Calculated properties

| Compound | Symmetry | System | Functional | Remark | Conduction-band effective mass [m₀] |
|---|---|---|---|---|---|
| C$_{2}$H$_{6}$Zn | No. 14 | - | rVV10 | - | 1.08 |
| La$_{2}$YIn$_{3}$S$_{6}$ | No. 12 | (010) in-plane biaxial strain of +0.75% | WC | - | 0.77 |
| Cs$_{2}$BaF$_{4}$ | No. 139 | - | mBEEF | - | 0.55 |
| C$_{17}$H$_{10}$N$_{5}$O$_{8}$Se$_{4}$ | No. 2 | - | rVV10 | - | 5.62 |
| C$_{4}$H$_{7}$I$_{2}$NS$_{2}$ | No. 9 | under an applied pressure of 5 GPa | mBJ | doubtful | 6.89 |
| C$_{6}$H$_{4}$F$_{4}$Br$_{2}$As$_{2}$ | No. 2 | - | r²SCAN+D3(BJ)-ATM | - | 2.22 |
| PdSBr | C2/m | - | r²SCAN+rVV10 | doubtful | 0.63 |
| ordered Mg$_{0.5}$Hg$_{0.5}$Te | No. 31 | +1.5% [010] uniaxial strain, lateral dimensions fixed | vdW-DF2 | - | 0.06 |
| InCu$_{3}$Se$_{2}$ | No. 12 | - | r²SCAN | doubtful: the gap is so narrow that the bands may be inverted | 0.36 |
| Pb3CdTe4 | R-3m | +2.4% biaxial strain in the (0001) plane | HSE06 | - | 0.15 |
| In$_{2}$AsPO$_{6}$ | No. 160 | - | LMBJ | - | 0.56 |
| Bi$_{2}$Si$_{2}$O$_{7}$ | No. 12 | (001) in-plane biaxial strain of -0.5% | PBEsol | - | 0.70 |
| Sn$_{3}$Pb$_{5}$O$_{8}$ | No. 107 | - | TASK | - | 0.37 |
| C$_{2}$H$_{6}$N$_{4}$Se$_{2}$ | No. 14 | (001) in-plane biaxial strain of +1.5% | PBEsol+D3(BJ) | - | 3.16 |
| ordered SnS$_{0.4}$Se$_{0.2}$Te$_{0.4}$ | No. 107 | - | LAK | - | 0.23 |
| C$_{11}$H$_{15}$AuCl$_{2}$N$_{2}$O$_{2}$ | No. 1 | - | HSE06+D3(BJ) | doubtful | 4.07 |
| Pb$_{5}$HgS$_{6}$ | No. 12 | (001) in-plane biaxial strain of -0.8% | PBEsol | - | 0.20 |
| C$_{12}$H$_{12}$Br$_{12}$ | No. 2 | - | optPBE-vdW | - | 1.91 |
| Y$_{2}$NiZnO$_{6}$ | No. 12 | - | r²SCAN | - | 1.74 |
| C$_{3}$H$_{12}$BN (trimethylamine borane) | No. 160 | - | rVV10 | - | 0.83 |
| C$_{6}$H$_{3}$I$_{3}$ | No. 19 | - | mTASK | doubtful | 3.92 |
| C$_{8}$H$_{8}$I$_{4}$ | No. 14 | uniaxial strain ε = +2% along [010] | r²SCAN | - | 1.81 |
| ordered Hf$_{0.75}$Ti$_{0.25}$O$_{2}$ | No. 166 | under an applied pressure of 8 GPa | PBEsol | - | 2.13 |
| ordered Ga$_{0.625}$Al$_{0.375}$Se$_{0.625}$S$_{0.375}$ | No. 156 | under an applied pressure of 6 GPa | GLLB-SC | doubtful | 0.54 |